optB86b-vdW gives a (11-20)-oriented Si2CGe surface [P3m1] (5.3-Å-thick slab) (remark: doubtful: it includes the strain energy of another functional's geometry) an E_surf of 1.26 J/m².